DFT results

Within N12-SX, the (010) monoclinic AlGa2P2Sb surface (Cm) (4.0 Å film) is found to have a calculated bandgap energy of 2.46 eV.
A (10-10) film of IrPt2 (about 12 Å thick ({211} on the underlying cubic axes), with Ni for the outermost Pt) was studied in HSE06, where its calculated bandgap energy equals 0.00 eV.
Within optB88-vdW, rhombohedral Co3VZr2 (R-3m) is found to have a calculated bandgap energy of 0.00 eV.
Within r2SCAN, tetragonal NiCo3Ta4Ti8 (I4/mmm) is found to have a calculated bandgap energy of 0.00 eV.
the (0001) D024 Pt3Zr surface (P6_3/mmc) (16.2 Å film) was studied in HSE06, where its calculated bandgap energy equals 0.00 eV.
A sheet of Zr3VSe8 (R-3m) (2 layers) was studied in HSE06+D3(BJ) (remark: doubtful: the run may have ended in a false, metastable or unconverged electronic or spin state), where its calculated bandgap energy equals 0.00 eV.
Within MS-B86bl, Ti2TaAl3 (Cmmm) is found to have a calculated bandgap energy of 0.00 eV.
A 2D form of rhombohedral SiSbSe3 (R-3) (1 layer) was studied in HSE06+D3, where its calculated bandgap energy equals 1.70 eV.
Within r2SCAN+SOC, the (110) tetragonal CuLa3 surface (P4/mmm) (5.1 Å film) is found to have a calculated bandgap energy of 0.00 eV.
Within LDA, monoclinic Pt3Se4Te2 (Cm) is found to have a calculated bandgap energy of 0.00 eV.
The (11-20) surface of CuGePSe (R3m) (9.6 Å film) was studied in LDA (remark: doubtful: the gap is so narrow that the bands may be crossed or inverted), where its calculated bandgap energy equals 0.03 eV.
Within evGW@r2SCAN, Sn3SiGe4C8 (Fmm2) is found to have a calculated bandgap energy of 2.06 eV.
Within PBEsol+DMFT, the (110) tetragonal Mn2TaHf surface (P4/mmm) (6.5 Å film) is found to have a calculated bandgap energy of 0.00 eV.
the (100) tetragonal ZnRhSr surface (P4/nmm) (9.0 Å film) was studied in HSE03, where its calculated bandgap energy equals 0.00 eV.
Within PBEsol, the (001) surface of Na2IrO4 (C2/m) (15.7 Å film) is found to have a calculated bandgap energy of 0.00 eV.
the (100) orthorhombic Ni3V2 surface (Cmcm) (6.3 Å film) was studied in HSE06, where its calculated bandgap energy equals 0.00 eV.